DFT results

At the EV93 level, La3Al5SnO14 in P321 (remark: doubtful) shows a m_e* of 1.17 m_0.
According to WC, cesium potassium cadmium arsenide (Cs2K2CdAs2) in R-3m has a m_e* of 0.29 m_0.
At the rVV10 level, an atomically thin sheet of MgSb2F8 in C2/m (1-layer) (remark: doubtful) shows a m_e* of 4.15 m_0.
According to r²SCAN+D3(BJ), an atomically thin sheet of ordered SnS1.5Se0.5 in Cm (1-layer) (remark: doubtful) has a m_e* of 0.36 m_0.
At the LDA level, an atomically thin sheet of ordered InSe0.75S0.25 in P2/m (1-layer) shows a m_e* of 0.18 m_0.
At the vdW-DF level, lutetium scandium vanadium oxide (LuScV2O8) in I-4 (remark: doubtful) shows a m_e* of 2.16 m_0.
At the PBEsol level, ordered BaAl0.25In0.75SnH in P3m1 (remark: doubtful) shows a m_e* of 0.31 m_0.
According to HSE06, silver zinc aluminum sulfide (AgZn2AlS4) in I-42m has a m_e* of 0.22 m_0.
According to vdW-DF2, Cr2Ga2Se5S in Cm has a m_e* of 0.88 m_0.
At the r2SCAN level, ordered Mg0.75Zn0.25CN2 in R-3m shows a m_e* of 0.63 m_0.
At the r2SCAN level, Ga2Al2NP3 in R3m shows a m_e* of 0.15 m_0.
At the PBEsol level, ordered HfSn0.5Si0.5O4 in Imm2 shows a m_e* of 0.38 m_0.